Computed values

Crystal & Symmetry & Method & Theoretical excess of the optical onset over the energy gap [eV] & Threshold energy for direct absorption of 10 per micrometer [eV] & Direct absorption coefficient at 589 nm [per μm] & Photovoltaic efficiency limit of a 0.5 μm film from direct optical transitions [%] \\
\hline
MnScInTe$_{3}$ & P2$_{1}$/m, no. 11 & r2SCAN+rVV10 shifted to the HSE06 gap & 0.69 & 2.07 & 12 & 14.6 \\
Se$_4$Sr$_2$U & No. 55 & r2SCAN+rVV10 shifted to the HSE06 gap & 0.41 & 3.34 & 0.00 & 5.9 \\
Ag$_{3}$VCl$_{7}$ & Cm, no. 8 & r2SCAN+U+rVV10 shifted to the HSE06 gap & 0.10 & 1.57 & 26 & 30.5 \\
Mg2ZnSb2 & P3m1 & r2SCAN shifted to the HSE06 gap & 1.14 & 1.73 & 22 & 1.1 \\